Computed values

Task: estimate the HSE result for a Ga vacancy with added H near the interface of Al2O3 on As-terminated In0.5Ga0.5As(001) (5.4 Å into the In0.5Ga0.5As from interface 1, the upper As-terminated (001) face of In0.5Ga0.5As against Al2O3) (remark: one site in one model; this method missed its lab check).
Answer: isotropic part of the 75As hyperfine tensor at the atom with the largest spin, charge state +1 553.0 MHz

Task: estimate the HSE result for interstitial H near the interface of pseudomorphic In0.5Ga0.5As on InP(001) (8.9 Å into the In0.5Ga0.5As from interface 1, bonded to 1 As at charge +1, bonded to 1 Ga at charge -1) (remark: one site in one model; this method missed its lab check).
Answer: isotropic part of the 75As hyperfine tensor at the atom with the largest spin, charge state 0 404.7 MHz